DFT results

- tetragonal Br4K2Pd (space group P4/mmm, No. 123), under uniaxial strain of +3% in the [001] direction, other dimensions fixed: r²SCAN (remark: doubtful) hole eff. mass (directional harmonic avg.) 3.845 mₑ
- Ba4SeS3 (space group Pm-3m): GGA-PBEsol hole eff. mass (directional harmonic avg.) 0.501 mₑ, isotropic shear modulus μ (Hill approximation) 25.19 GPa, E_VRH 63.66 GPa, ω_max(Γ) of the simulation cell 161.5 cm⁻¹, ΔH_mix relative to BaS (Fm-3m) and BaSe (Fm-3m) 9.603 meV/atom, ν (Hill average) 0.264
- MgZnO2 (space group P3m1): r²SCAN (remark: doubtful) hole eff. mass (directional harmonic avg.) 0.858 mₑ
- rhombohedral ordered In0.5Sc0.5N (space group R3m, No. 160): SCAN hole eff. mass (directional harmonic avg.) 0.914 mₑ